Computed values

Sc3RuPd2Ga3 (space group P-62m) was studied in DFT-r2SCAN, where its ρλ product along the least favorable axis equals 25.5 ×10⁻¹⁶ Ω m².
Within r2SCAN+rVV10, C13H13FO4 (space group P21, #4) is found to have an electric field gradient Vzz at F of 28.4 ×10²¹ V/m² and an asymmetry parameter of the electric field gradient at F of 0.03.